rev-vdW-DF2 run on ZnSb2O6 (space group P42/mnm), (100) surface, 9.4 Å film finished: ionization energy = 8.41 eV
HSE06@PBE run on SnSSe (space group C2/m), nanosheet, thickness 1 layer finished: ionization energy = 6.61 eV
GGA-PBEsol run on carbon (C) (space group Fd-3m), (1 1 1) surface plane, H-terminated 14.4 Å slab finished: ionization energy = 3.37 eV
PBE+D4 run on In3AsSb2 (space group Imm2), (0 1 0) surface plane, film thickness 20.3 Å finished: ionization energy = 4.53 eV
GGA-PBE run on gallium nitride (GaN), (10-10) surface slab, approximately 8 Å thick, with Sc on the outermost Ga sites finished: ionization energy = 3.60 eV
GGA-PBEsol run on alpha-germanium, (0 0 1) surface plane, H-terminated 10.0 Å slab finished: ionization energy = 4.71 eV
r²SCAN+rVV10 run on 2H-tin disulfide, nanosheet, 2-layer-thick film finished: ionization energy = 7.08 eV; vs lab value: SnS2 (P-3m1): ionisation energy 6.44 eV (single crystal, 300 K, slight surface contamination, possible band bending, XPS)
PBE+D3(BJ) run on MoSSe (space group P-3m1), nanosheet, 2-layer-thick film finished: ionization energy = 5.77 eV